| formula | space group | system | method | remark | result | observed |
|---|---|---|---|---|---|---|
| In2GaPAs2 | P3m1 | - | PET-OMat-S (machine-learned potential) | - | volume 26.7 Å^3/atom | - |
| LiGaSi | #194 | - | mBEEF | - | E_form -0.05 eV atom⁻¹ | - |
| Sc2S2Te | #71 | - | r²SCAN | - | average electron effective mass 0.72 m₀ | - |
| Sc6In2CN | Fm-3m | - | PBEsol | - | DOS within ~0.4 eV of E_F 0.357 states/eV per atom; Voigt–Reuss–Hill shear modulus 89.12 GPa; VRH Young's modulus 210.6 GPa; max. Γ phonon freq. (computed cell) 528.5 cm⁻¹; energy relative to the composition-weighted average of Sc3InN and Sc3InC in their Pm-3m forms -8.752 meV/atom; Poisson's ratio (Hill) 0.182 | - |
| Al2B2P3Sb | R3m | - | r²SCAN | - | lattice parameter a 3.669 Å; lattice constant c 36.60 Å; mass density 3.389 g/cm³; average nearest-neighbor distance ⟨d_NN⟩ 2.127 Å | - |
| Zr3Ir6Fe2Co | #12 | - | LDA | doubtful: it includes the strain energy of another functional's geometry | E_form -0.54 eV atom⁻¹ | - |
| BeZn4Se5 | I-4 | - | MACE-MPA-0 (machine-learned potential) | - | bulk modulus 62 GPa | - |
| Ti3NbN4 | #221 | - | LDA | - | volume 9.4 Å^3/atom | - |
| Hf3MoIr2 | Cmmm | - | PBEsol | - | DOS within ~0.2 eV of E_F 0.430 states/eV per atom; Voigt–Reuss–Hill shear modulus 89.36 GPa; VRH Young's modulus 235.1 GPa; Poisson's ratio (Hill) 0.315; longitudinal acoustic velocity (polycrystalline average) 4.490 km/s; transverse wave speed c_T in a polycrystalline solid 2.332 km/s | - |
| Li2GeSe2Te | #44 | under biaxial strain of +1.5% in the (001) plane | AM05 | - | calculated minimum direct band gap 1.076 eV | - |
| MnPtNi2 | P4/mmm | - | r²SCAN | - | E_form -0.37 eV atom⁻¹ | - |
| Rh2CuGa | Fm-3m | - | LDA | - | DOS within ~0.2 eV of E_F 0.963 states/eV per atom; ⟨v_F⟩ 3.549 10⁵ m/s | - |
| monoclinic NiP2 | #15 | under biaxial strain of +1.5% in the (010) plane | M06-SX | doubtful: the k-points may have missed a band edge, or a crossing of bands | calculated VBM–CBM gap 1.45 eV | unstrained NiP2 (C2/c): optical gap 0.73 eV (298 K) |
| ordered Zr0.75Ti0.25F2 | #160 | - | rVV10 | - | volume 13.5 Å^3/atom | - |
| V3W2 | R-3m | - | PET-OMAD-S (machine-learned potential) | - | stiffness matrix element C44 59.09 GPa; Poisson's ratio (Hill) 0.394; longitudinal acoustic velocity (polycrystalline average) 4.773 km/s; transverse wave speed c_T in a polycrystalline solid 1.997 km/s; Debye characteristic temperature from elastic data 278.8 K | - |
| VSn2S6 | #148 | in the unit cell of ZrSn2S6 | rVV10 | - | DOS within ~0.2 eV of E_F 0.482 states/eV per atom | - |